rev-vdW-DF2 gives the As_Si defect 4.2 Å beneath the Si-terminated MnP-type RhSi(011) surface (b < a < c setting) (remark: this method missed its lab check on pure metals) a substitution energy of As for Si (As referenced to gas-phase AsH₃ minus 3/2 H₂, Si to solid Si) of -0.10 eV.
r2SCAN+rVV10 predicts that a surface Ru atom (bonded to 9 Ru, and to O of the adsorbate; level with the adsorbate-free surface's top heavy atom; one of 5 alike) beside reacted MeSO3H (split into CH3O2S (on Ru) and OH (on Ru)) on clean Ru(0001) surface (coverage = 0.99/nm2) (remark: other products may be lower) has a shortest Ru–Ru bond length of 2.58 Å, a longest Ru–Ru bond length of 2.74 Å and a surface–adsorbate Ru–O bond length of 2.17 Å.
optB86b-vdW on r2SCAN geometries gives Ru migration by the vacancy mechanism in TiC (Fm-3m) (on Ti's site, paired with a vacancy of Ti) (remark: the same calculation in r2SCAN missed its lab check; an upper bound; a lower path may be missing) a diffusion activation energy at constant vacancy concentration of 4.38 eV.
rev-vdW-DF2 gives the surface reaction Ni(acac)2(ads) → Ni(CH₃C(O)CHC(CH₂)O)(acac)(ads) + H(ads) on Ni(111) (acac: acetylacetonate) a C–H distance in the transition state, breaking bond of 1.45 Å, a rigid-slab imaginary frequency at the first-order saddle point, given as a positive number of 866 cm-1, a net Bader charge of the adsorbate at the transition state of -1.03 e and a ΔE_ZPE‡ for the forward reaction of -0.16 eV.